DFT results

amorphous indium gallium zinc oxide with an atomic ratio of In:Ga:Zn = 3:1:2, O atom (bonded to 3 In and 1 Zn; 2.92 Å from the defect) at an O vacancy holding two H (charge 0; as two H on metals; the missing O was bonded to 4 In; nearest metals In at 2.1 Å, In at 2.2 Å, In at 2.5 Å, In at 2.5 Å and Ga at 3.6 Å) by r2SCAN (remark: not checked against measurements; a learned potential made the glass; with the core hole its sign may differ) -> initial-state contribution to the O 1s binding energy shift from the average over O atoms in the defect-free film 0.44 eV, O 1s BE shift (initial state only, same atom, defective minus pristine) 0.35 eV
amorphous In-Zn-O with In:Zn = 2:1, O atom (of a hydroxyl; neighbours In at 2.19 Å (which has 5 O), In at 2.28 Å (6 O), In at 2.32 Å (5 O); H at 0.978 Å; 0.98 Å from the defect) at interstitial H (charge -1; as a hydroxyl; nearest metals In at 2.4 Å, In at 2.7 Å, In at 2.7 Å, In at 3.3 Å and In at 3.4 Å) by r2SCAN (remark: not checked against measurements; a learned potential made the glass; it may ionize in a larger cell; metals trap two of the electrons, and in HSE06 such forms are almost never as stable as charge +1; without the cell's charged background, about 0.2 eV higher per unit of positive charge; with the core hole its sign may differ) -> initial-state contribution to the O 1s binding energy shift from the average over O atoms in the defect-free film 1.05 eV, O 1s BE shift (initial state only, same atom, defective minus pristine) 1.61 eV
amorphous In-Zn oxide (In:Zn = 1:3), O atom (bonded to 4 Zn; 3.73 Å from the defect) at interstitial H (charge +1; as a hydroxyl; nearest metals Zn at 2.3 Å, Zn at 2.5 Å, In at 2.8 Å, In at 2.8 Å and In at 3.0 Å) by r2SCAN (remark: not checked against measurements; a learned potential made the glass; includes a lasting rearrangement of the glass; without the cell's charged background, about 0.2 eV higher per unit of positive charge; with the core hole its sign may differ) -> initial-state contribution to the O 1s binding energy shift from the average over O atoms in the defect-free film 0.05 eV, O 1s BE shift (initial state only, same atom, defective minus pristine) -0.06 eV
amorphous In-Zn-O with In:Zn = 1:1, O atom (bonded to 2 In and 2 Zn; 3.66 Å from the defect) at an O vacancy with one H 2.3 Å away (charge -1; as H on metal; the missing O was bonded to 1 In and 3 Zn; the metals nearest to the vacant site are In at 1.9 Å, Zn at 2.0 Å, Zn at 2.2 Å, Zn at 2.2 Å and In at 3.0 Å) by r2SCAN (remark: not checked against measurements; a learned potential made the glass; it may ionize in a larger cell; metals trap two of the electrons, and in HSE06 such forms are almost never as stable as charge +1; without the cell's charged background, about 0.2 eV higher per unit of positive charge; with the core hole its sign may differ) -> initial-state contribution to the O 1s binding energy shift from the average over O atoms in the defect-free film 0.46 eV, O 1s BE shift (initial state only, same atom, defective minus pristine) 0.05 eV
amorphous In-Ga-O with In:Ga = 3:1, O atom (bonded to 3 In and 1 Ga; 3.27 Å from the defect) at an O vacancy (charge 0; the missing O was bonded to 4 In; nearest metals In at 1.7 Å, In at 2.2 Å, In at 2.4 Å, In at 2.8 Å and In at 3.3 Å) by r2SCAN (remark: not checked against measurements; a learned potential made the glass; it may ionize in a larger cell; with the core hole its sign may differ) -> initial-state contribution to the O 1s binding energy shift from the average over O atoms in the defect-free film -0.25 eV, O 1s BE shift (initial state only, same atom, defective minus pristine) -0.03 eV
amorphous In-Ga-Zn oxide (In:Ga:Zn = 2:3:1), O atom (bonded to 2 In and 2 Ga; to 3 In and 1 Ga without the defect; 2.98 Å from the defect) at an O vacancy with one H 2.9 Å away (charge -1; as H on metal; the missing O was bonded to 2 In and 2 Ga; the metals nearest to the vacant site are Zn at 0.9 Å, In at 2.2 Å, In at 2.4 Å, Ga at 2.6 Å and Zn at 3.4 Å) by r2SCAN (remark: not checked against measurements; a learned potential made the glass; metals trap two of the electrons, and in HSE06 such forms are almost never as stable as charge +1; without the cell's charged background, about 0.2 eV higher per unit of positive charge; with the core hole its sign may differ) -> initial-state contribution to the O 1s binding energy shift from the average over O atoms in the defect-free film 0.05 eV, O 1s BE shift (initial state only, same atom, defective minus pristine) -0.22 eV
amorphous indium gallium zinc oxide with an atomic ratio of In:Ga:Zn = 3:2:1, O atom (bonded to 2 In and 2 Ga; 2.54 Å from the defect) at an O vacancy (charge 0; the missing O was bonded to 3 In and 1 Ga; nearest metals In at 1.9 Å, In at 2.1 Å, In at 2.4 Å, Ga at 2.4 Å and Ga at 3.7 Å) by r2SCAN (remark: not checked against measurements; a learned potential made the glass; it may ionize in a larger cell; with the core hole its sign may differ) -> initial-state contribution to the O 1s binding energy shift from the average over O atoms in the defect-free film 0.63 eV, O 1s BE shift (initial state only, same atom, defective minus pristine) 0.30 eV
amorphous indium gallium zinc oxide with an atomic ratio of In:Ga:Zn = 1:1:4, O atom (bonded to 1 In and 2 Zn; 3.33 Å from the defect) at an O vacancy (charge 0; the missing O was bonded to 1 In and 2 Zn; nearest metals Zn at 1.6 Å, Zn at 1.7 Å, In at 1.8 Å, Zn at 2.8 Å and In at 3.0 Å) by r2SCAN (remark: not checked against measurements; a learned potential made the glass; with the core hole its sign may differ) -> initial-state contribution to the O 1s binding energy shift from the average over O atoms in the defect-free film -0.46 eV, O 1s BE shift (initial state only, same atom, defective minus pristine) -0.21 eV
amorphous indium gallium zinc oxide with an atomic ratio of In:Ga:Zn = 1:2:1, O atom (bonded to 1 In and 2 Ga; 3.37 Å from the defect) at interstitial H (charge -1; as H on metal; nearest metals Zn at 1.6 Å, Ga at 1.8 Å, Ga at 2.6 Å, Ga at 3.2 Å and In at 3.2 Å) by r2SCAN (remark: not checked against measurements; a learned potential made the glass; usually not the lowest form at this charge; includes a lasting rearrangement of the glass; without the cell's charged background, about 0.2 eV higher per unit of positive charge; with the core hole its sign may differ) -> initial-state contribution to the O 1s binding energy shift from the average over O atoms in the defect-free film -0.09 eV, O 1s BE shift (initial state only, same atom, defective minus pristine) -0.06 eV
amorphous In-Ga-O with In:Ga = 2:1, O atom (bonded to 4 In; 3.99 Å from the defect) at an O vacancy holding one H (charge -1; as H on metal; the missing O was bonded to 2 In and 1 Ga; nearest metals Ga at 1.9 Å, In at 2.1 Å, In at 2.3 Å, In at 3.2 Å and Ga at 3.3 Å) by r2SCAN (remark: not checked against measurements; a learned potential made the glass; metals trap two of the electrons, and in HSE06 such forms are almost never as stable as charge +1; without the cell's charged background, about 0.2 eV higher per unit of positive charge; with the core hole its sign may differ) -> initial-state contribution to the O 1s binding energy shift from the average over O atoms in the defect-free film -0.09 eV, O 1s BE shift (initial state only, same atom, defective minus pristine) 0.10 eV
amorphous In-Zn oxide (In:Zn = 1:2), O atom (bonded to 2 In and 2 Zn; 3.47 Å from the defect) at an O vacancy (charge +2; the missing O was bonded to 2 In and 2 Zn; nearest metals Zn at 2.2 Å, In at 2.5 Å, Zn at 2.6 Å, In at 2.6 Å and Zn at 3.3 Å) by r2SCAN (remark: not checked against measurements; a learned potential made the glass; without the cell's charged background, about 0.2 eV higher per unit of positive charge; with the core hole its sign may differ) -> initial-state contribution to the O 1s binding energy shift from the average over O atoms in the defect-free film 0.28 eV, O 1s BE shift (initial state only, same atom, defective minus pristine) 0.22 eV
amorphous In-Ga-O with In:Ga = 1:2, O atom (bonded to 2 In and 2 Ga; 3.95 Å from the defect) at an O vacancy (charge 0; the missing O was bonded to 2 In and 2 Ga; nearest metals In at 1.8 Å, Ga at 2.1 Å, Ga at 2.1 Å, In at 2.6 Å and Ga at 3.3 Å) by r2SCAN (remark: not checked against measurements; a learned potential made the glass; with the core hole its sign may differ) -> initial-state contribution to the O 1s binding energy shift from the average over O atoms in the defect-free film -0.12 eV, O 1s BE shift (initial state only, same atom, defective minus pristine) 0.06 eV